Simulation summary

Task: estimate the HSE06 on r2SCAN+rVV10 geometries result for titanium-doped tetragonal-phase ZrO2 (P42/nmc), doping level 12.5% of cation sites (film constrained in plane to the (001) net of the polar phase, biaxially strained by 0%, own lowest-energy orientation, alloy modeled by one Zr28Ti4O64 SQS) (remark: not checked against measurements).
Answer: theoretical energy band gap (counting any defect levels) 4.9 eV

Task: estimate the B3LYP-D4/C-PCM result for the aqueous Sn(OH)-OSnOH + HF reaction (Sn–O cleavage, SnO cluster model) (3 additional explicit waters, etchant concentration 1 mol/L, via initial coordination of the entering group to the metal) (remark: this method missed its lab check; rough, as its top isn't a saddle; the metal has fewer neighbors than in many solids, so may react far more easily than its film; the metal may hold too few waters; ωB97M-V's barriers on metals are below measured ones; forms with a further bridge, which can be much lower, were left out).
Answer: free-energy increase ΔG at 25 °C between the two states identified by ωB97M-V as setting the barrier 33.6 kJ/mol

Task: estimate the HISS result for an O vacancy with added H near the interface of SiO2 on Si0.75Ge0.25(001) strained to Si (1.8 Å into the amorphous SiO2 from interface 1) (remark: one site in one model; not checked against measurements).
Answer: hydrogen binding energy referenced to the free atom (Fermi energy at the Si0.75Ge0.25 valence-band maximum, positive if favourable) 2.31 eV

Task: estimate the RPBE on r2SCAN+rVV10 geometries result for a shorted metal-ferroelectric-metal structure of Pca2_1 Hf0.5Zr0.5O2(001) with O-terminated IrO2(100) as top and bottom electrodes (8 cation planes thick, ordered alloy, rutile IrO2 strained to fit the film, abrupt single-domain model, polarization counted from cubic fluorite, with 1/2 O removed for each outermost cation at its top interface, polarized away from the top interface) (remark: not checked against measurements; the reference film became distorted at an interface; includes any change in the interface's reconstruction).
Answer: reduction energy of the stoichiometric interface (relative to O2 at 0 K, uncorrected) 2.08 eV per O removed

Q: What does DFT-PBEsol give for randomly distributed Rh_Ru substitutional defects in ruthenium monoaluminide (space group #221) (Ru-site fraction 12%, overall site fraction 6.1/100)?
A: The typical Rh–Rh NN distance is 3.79 angstrom, the typical shortest Rh–Ru distance for each Rh atom is 2.97 angstrom, the typical shortest Rh–Al distance for each Rh atom is 2.58 angstrom, the typical Ru–Ru NN distance is 2.97 angstrom, the typical shortest Ru–Al distance for each Ru atom is 2.57 angstrom and the typical Al–Al NN distance is 2.96 angstrom.

Task: estimate the LAK on r2SCAN geometries result for a Ga atom (bonded to 5 O; 3.96 Å from the defect) at an O vacancy (charge 0; the missing O was bonded to 3 In and 1 Ga; nearest metals In at 1.7 Å, Ga at 2.1 Å, In at 2.3 Å, In at 2.4 Å and Ga at 3.0 Å) in indium gallium oxide (amorphous, 1 In per 2 Ga) (remark: such values missed their lab check; a learned potential made the glass).
Answer: ⁷¹Ga quadrupole coupling constant (C_Q) 11.8 MHz

Q: What does r2SCAN+rVV10 on r2SCAN geometries give for the recoil ejection of F from the surface of initially clean Al(100) surface with F at a coverage of 12.6 × 10¹⁴ cm⁻² (outermost surface F, 2-fold coordinated to Al, kicked straight out along the normal, lateral cell area 1.27 nm², 0 K) (remark: the same calculation in r2SCAN missed its lab check on differences between elements' cohesive energies)?
A: The energy required to fully detach neutral F without re-optimisation of any atomic positions is 8.00 eV.

Q: What does rev-vdW-DF2 give for N2O adsorbed on Ir(111) precovered with 1.9 (MeCp) per nm² (1.61 nm² cell) (remark: this method missed its lab check on clean surfaces)?
A: The adsorption energy E_ads (negative = bound) is -0.85 eV.

Q: What does RPBE on rescaled r2SCAN geometries give for a freestanding 0.39 nm thick membrane with (001) surface orientation, made of ditungsten nitride (space group #141) (atomic layers: 6, termination: W on N (both surfaces), as-cut outer layer spacing: 0.14 Å)?
A: The DOS at EF is 0.485 states/(eV atom).

Task: estimate the rev-vdW-DF2 + harmonic transition-state theory result for outward diffusion of F at the Mo(111) surface (1.9 F atoms/nm², from its most stable site up to 2.15 Å deep to that on the surface) (remark: not checked against measurements).
Answer: log₁₀[k(200 °C)/s⁻¹] 4.1, log₁₀[k(300 °C)/s⁻¹] 5.6 and log₁₀[k(400 °C)/s⁻¹] 6.6

Q: What does DFT-r2SCAN give for an In atom (bonded to 5 O and 1 H; to 5 O without the defect; 2.28 Å from the defect) at interstitial H (charge -1; as H on metal; nearest metals Ga at 1.6 Å, In at 2.3 Å, In at 2.9 Å, In at 3.5 Å and In at 3.6 Å) in indium gallium oxide (amorphous, 2 In per 1 Ga) (remark: such values missed their lab check, which had only other elements; a learned potential made the glass; usually not the lowest form at this charge; includes a lasting rearrangement of the glass; the sign means little, as η is near 1)?
A: The QCC C_Q for In-115 is 280 MHz and the quadrupole asymmetry parameter η is 0.95.

Task: estimate the DFT-HSE06 result for an O vacancy near the interface of monoclinic-phase ZrO2(001) on an amorphous SiO2 layer (site 0.5 Å deep in the monoclinic ZrO2 layer from interface 2, with 1 Si and 2 Zr as bonding partners) (remark: one site in one model; a nearby site is lower; a lower state of another sort isn't counted; this method missed its lab check).
Answer: disproportionation energy U_eff for 2 D^q → D^(q+1) + D^(q−1), q = +1 -1.33 eV

Q: What does r2SCAN+rVV10 on rescaled r2SCAN geometries give for Cl trapped at a vacancy of Si in Ni3Si (space group Pm-3m) (Cl next to 12 Ni, including the vacancy's formation, Cl taken from Cl2 gas, removed Si referred to the pure element) (remark: not checked against measurements)?
A: The E_sol (no ZPE) is 4.45 eV and the heat of solution with the ZPE correction calculated in r2SCAN is 4.45 eV.

Task: estimate the r2SCAN+rVV10 result for one HF molecule in vitreous GeS2 (at one cell's lowest site, centred 3.04 Å from the nearest atom of the undisturbed glass, closest contacts H to S 2.14 Å and F to S 3.04 Å) (remark: not checked against measurements; a learned potential made the glass).
Answer: insertion energy (from the gas phase, negative when bound) -0.50 eV and zero-point correction to the dissolution energy 0.05 eV

Task: estimate the r2SCAN+rVV10 result for the band of the Si-Si stretch of SiH3 bonded to Si (mixed with the motion of the slab's own bonds; one mode per cell) at the reacting site after the step SiH4(g) → SiH3* + H* (at the two atoms of one dimer (bare Si and bare Si)) on clean 2×1-reconstructed Si0.75Ge0.25(001) surface (lateral cell size 2.4 nm²) (remark: not checked against measurements; the product may have lower forms).
Answer: surface-normal component of the infrared intensity per cell 0.2 km/mol

Task: estimate the DFT-r2SCAN result for the Mg–vacancy complex (Mg_Sc–Vac_O) in cubic scandium(III) oxide (charge -1, on the Sc site with 6 O at 2.12 Å, atom: Mg with 5 O at 2.08 to 2.13 Å, part of the defect) (remark: leaves out electrons in basins with no nucleus).
Answer: net Bader charge on Mg in the ground state 1.66 e